Computed values

According to LC-ωPBE-D3(BJ)/SMD//B3LYP-D4 with no outer waters, the reaction of [Ti(H<sub>2</sub>O)<sub>6</sub>]³⁺ with H<sub>2</sub>PO<sub>4</sub>⁻ in water to give [Ti(H<sub>2</sub>PO<sub>4</sub>)(H<sub>2</sub>O)<sub>5</sub>]²⁺ and H<sub>2</sub>O (ligand, in any protonation state: phosphate) (remark: the same calculation in ωB97M-V/SMD missed its lab check; the method's mean absolute error on like measurements is 10.4 log units) has a log₁₀ K<sub>bind</sub> (25 °C) of 10.0.
According to PBE0-D3(BJ)/SMD//B3LYP-D4 with 12 explicit outer waters, Ba(H<sub>2</sub>O)<sub>9</sub>²⁺ + Cl⁻ = BaCl(H<sub>2</sub>O)<sub>7</sub>⁺ + 2 H<sub>2</sub>O (aqueous) (remark: the same calculation in ωB97M-V/SMD missed its lab check; the method's mean absolute error on like measurements is 3.3 log units; a structure keeps a stray imaginary mode) has a log₁₀ K<sub>bind</sub> (25 °C) of -0.6.
At the ωB97M-V/SMD//B3LYP-D4 with 12 explicit outer waters level, the ligand exchange reaction [Pt(NH<sub>2</sub>OH)(H<sub>2</sub>O)<sub>3</sub>]²⁺ + NH<sub>2</sub>OH → [Pt(NH<sub>2</sub>OH)<sub>2</sub>(H<sub>2</sub>O)<sub>2</sub>]²⁺ + H<sub>2</sub>O in water (ligand, in any protonation state: hydroxylamine) (remark: this method missed its lab check; the method's mean absolute error on like measurements is 2.5 log units) shows a log₁₀ K<sub>bind</sub> (25 °C) of 9.0 and a standard molar Gibbs energy of reaction at 25 °C of -51.5 kJ mol⁻¹.
According to r2SCAN-D4/SMD//B3LYP-D4 with 12 explicit outer waters, the aqueous-phase ligand substitution [Cu(H<sub>2</sub>O)<sub>6</sub>]²⁺ + C<sub>6</sub>H<sub>12</sub>NO<sub>4</sub>⁻ → [Cu(C<sub>6</sub>H<sub>12</sub>NO<sub>4</sub>)(H<sub>2</sub>O)<sub>2</sub>]⁺ + 4 H<sub>2</sub>O (ligand, in any protonation state: bicinate) (remark: the same calculation in ωB97M-V/SMD missed its lab check; the method's mean absolute error on like measurements is 2.9 log units) has a log₁₀ K<sub>bind</sub> (25 °C) of 16.3.
According to DLPNO-CCSD(T)/CBS//B3LYP-D4 plus ωB97M-V/SMD solvation with no outer waters, the aqueous-phase reaction [Pb(C<sub>2</sub>H<sub>7</sub>NO)(H<sub>2</sub>O)<sub>4</sub>]²⁺ + C<sub>2</sub>H<sub>7</sub>NO → [Pb(C<sub>2</sub>H<sub>7</sub>NO)<sub>2</sub>(H<sub>2</sub>O)]²⁺ + 3 H<sub>2</sub>O (ligand, in any protonation state: ethanolamine) (remark: the same calculation in ωB97M-V/SMD missed its lab check; the method's mean absolute error on like measurements is 9.5 log units) has a log₁₀ K<sub>bind</sub> (25 °C) of 6.5.
According to LC-ωPBE-D3(BJ)/SMD//B3LYP-D4 with no outer waters, [V(H<sub>2</sub>O)<sub>6</sub>]^3+ + C<sub>3</sub>H<sub>2</sub>O<sub>4</sub>^2- = [V(C<sub>3</sub>H<sub>2</sub>O<sub>4</sub>)(H<sub>2</sub>O)<sub>4</sub>]^+ + 2 H<sub>2</sub>O (aqueous) (ligand, in any protonation state: malonate) (remark: the same calculation in ωB97M-V/SMD missed its lab check; the method's mean absolute error on like measurements is 10.4 log units) has a log₁₀ K<sub>bind</sub> (25 °C) of 26.4.
At the r2SCAN-D4/SMD//B3LYP-D4 with 12 explicit outer waters level, the aqueous equilibrium [CuI(H2O)4]⁺ + I⁻ ⇌ [CuI2(H2O)3] + H2O (remark: the same calculation in ωB97M-V/SMD missed its lab check; the method's mean absolute error on like measurements is 2.9 log units) shows a log₁₀ K<sub>bind</sub> (25 °C) of -0.7.
According to ωB97M-V/C-PCM//B3LYP-D4 with no outer waters, the ligand exchange reaction [Zn(NH<sub>2</sub>OH)<sub>2</sub>(H<sub>2</sub>O)<sub>4</sub>]²⁺ + NH<sub>2</sub>OH → [Zn(NH<sub>2</sub>OH)<sub>3</sub>(H<sub>2</sub>O)<sub>3</sub>]²⁺ + H<sub>2</sub>O in water (ligand, in any protonation state: hydroxylamine) (remark: the same calculation in ωB97M-V/SMD missed its lab check; a structure keeps a stray imaginary mode) has a log₁₀ K<sub>bind</sub> (25 °C) of 1.4.
According to PBE0-D3(BJ)/SMD//B3LYP-D4 with no outer waters, the reaction of [Bi(C<sub>2</sub>H<sub>3</sub>O<sub>2</sub>)(H<sub>2</sub>O)<sub>6</sub>]²⁺ with C<sub>2</sub>H<sub>3</sub>O<sub>2</sub>⁻ in water to give [Bi(C<sub>2</sub>H<sub>3</sub>O<sub>2</sub>)<sub>2</sub>(H<sub>2</sub>O)<sub>5</sub>]⁺ and H<sub>2</sub>O (ligand, in any protonation state: acetate) (remark: the same calculation in ωB97M-V/SMD missed its lab check; the method's mean absolute error on like measurements is 10.0 log units) has a log₁₀ K<sub>bind</sub> (25 °C) of 8.2.
According to ωB97M-V/SMD//B3LYP-D4 with 12 explicit outer waters, the aqueous equilibrium [Rh(NH3)2(H2O)4]³⁺ + NH3 ⇌ [Rh(NH3)3(H2O)3]³⁺ + H2O (remark: this method missed its lab check; the method's mean absolute error on like measurements is 2.5 log units) has a log₁₀ K<sub>bind</sub> (25 °C) of 8.5 and a standard molar Gibbs energy of reaction at 25 °C of -48.3 kJ mol⁻¹.
According to ωB97M-V/C-PCM//B3LYP-D4 with no outer waters, the aqueous equilibrium [Au(NH2OH)(H2O)]⁺ + NH2OH ⇌ [Au(NH2OH)2]⁺ + H2O (ligand, in any protonation state: hydroxylamine) (remark: the same calculation in ωB97M-V/SMD missed its lab check) has a log₁₀ K<sub>bind</sub> (25 °C) of 8.9.
At the PBE0-D3(BJ)/SMD//B3LYP-D4 with no outer waters level, the reaction of [Mn(H<sub>2</sub>O)<sub>6</sub>]³⁺ with H<sub>2</sub>PO<sub>4</sub>⁻ in water to give [Mn(H<sub>2</sub>PO<sub>4</sub>)(H<sub>2</sub>O)<sub>5</sub>]²⁺ and H<sub>2</sub>O (ligand, in any protonation state: phosphate) (remark: the same calculation in ωB97M-V/SMD missed its lab check; the method's mean absolute error on like measurements is 10.0 log units) shows a log₁₀ K<sub>bind</sub> (25 °C) of 16.3.
At the PBE0-D3(BJ)/SMD//B3LYP-D4 with no outer waters level, aqueous-phase ligand substitution ([Ag(C<sub>3</sub>H<sub>4</sub>N<sub>2</sub>)(H<sub>2</sub>O)<sub>2</sub>]⁺ + C<sub>3</sub>H<sub>4</sub>N<sub>2</sub> → [Ag(C<sub>3</sub>H<sub>4</sub>N<sub>2</sub>)<sub>2</sub>]⁺ + 2 H<sub>2</sub>O) (ligand, in any protonation state: imidazole) (remark: the same calculation in ωB97M-V/SMD missed its lab check; the method's mean absolute error on like measurements is 10.0 log units) shows a log₁₀ K<sub>bind</sub> (25 °C) of 7.8.
At the ωB97M-V/C-PCM//B3LYP-D4 with no outer waters level, the aqueous equilibrium [Bi(C2O4)(H2O)6]⁺ + C2O4²⁻ ⇌ [Bi(C2O4)2(H2O)3]⁻ + 3 H2O (ligand, in any protonation state: oxalate) (remark: the same calculation in ωB97M-V/SMD missed its lab check) shows a log₁₀ K<sub>bind</sub> (25 °C) of 22.9.
According to r2SCAN-D4/SMD//B3LYP-D4 with no outer waters, the reaction of [Co(C<sub>2</sub>H<sub>3</sub>O<sub>2</sub>)(H<sub>2</sub>O)<sub>5</sub>]²⁺ with C<sub>2</sub>H<sub>3</sub>O<sub>2</sub>⁻ in water to give [Co(C<sub>2</sub>H<sub>3</sub>O<sub>2</sub>)<sub>2</sub>(H<sub>2</sub>O)<sub>4</sub>]⁺ and H<sub>2</sub>O (ligand, in any protonation state: acetate) (remark: the same calculation in ωB97M-V/SMD missed its lab check; the method's mean absolute error on like measurements is 10.1 log units) has a log₁₀ K<sub>bind</sub> (25 °C) of 15.6.
According to ωB97M-V/C-PCM//B3LYP-D4 with no outer waters, the aqueous equilibrium [Zn(C6H5N3)(H2O)5]²⁺ + C6H5N3 ⇌ [Zn(C6H5N3)2(H2O)4]²⁺ + H2O (ligand, in any protonation state: benzotriazole) (remark: the same calculation in ωB97M-V/SMD missed its lab check) has a log₁₀ K<sub>bind</sub> (25 °C) of 2.4.
According to r2SCAN-D4/SMD//B3LYP-D4 with 12 explicit outer waters, the ligand exchange reaction [Pt(C<sub>3</sub>H<sub>4</sub>N<sub>2</sub>)(H<sub>2</sub>O)<sub>3</sub>]²⁺ + C<sub>3</sub>H<sub>4</sub>N<sub>2</sub> → [Pt(C<sub>3</sub>H<sub>4</sub>N<sub>2</sub>)<sub>2</sub>(H<sub>2</sub>O)<sub>2</sub>]²⁺ + H<sub>2</sub>O in water (ligand, in any protonation state: imidazole) (remark: the same calculation in ωB97M-V/SMD missed its lab check; the method's mean absolute error on like measurements is 2.9 log units) has a log₁₀ K<sub>bind</sub> (25 °C) of 13.6.